Within r2SCAN+rVV10, the reaction S-S + CH3OH → S-OCH3 + H-S of one molecule with one S-S bond in a-GeS₂ (at one 2.05 Å bond picked as typical, with the attacked S bonded to 1 S and 1 Ge, and the leaving S to 1 S and 1 Ge at an angle of 101° to the bond, in the product) (remark: a learned potential made the glass) is found to have a separation between the attacked S and the departing S of 3.61 angstrom, a distance between the attacked S and the O of the molecule of 1.65 angstrom, a r(O_mol···H_transferred) of 2.54 angstrom and a S···H distance (leaving atom to transferred atom) of 1.35 angstrom.